DFT results

- CuAu-ordered CuAlSe₂, uniaxial strain ∥ [110]: -1.6%: rVV10 energy relative to the unstrained cell 0.409 meV/atom, uniaxial stress, positive in tension -0.377 GPa
- Hf₂TaSe₃Te₃ [P3m1, trigonal], under biaxial strain of -4.5% in the (0001) plane: r2SCAN+D3(BJ) energy relative to the unstrained cell 45.09 meV/atom, mean in-plane stress, positive in tension -6.304 GPa
- Al₂PAs [R-3m, rhombohedral], under biaxial strain of +1.6% in the (0001) plane: PET-OMat-S (machine-learned potential) energy relative to the unstrained cell 4.383 meV/atom, mean in-plane stress, positive in tension 2.515 GPa
- AlRhF6 [R-3], -3% uniaxial strain along [1-100]: r²SCAN energy relative to the unstrained cell 2.361 meV/atom, uniaxial stress, positive in tension -2.325 GPa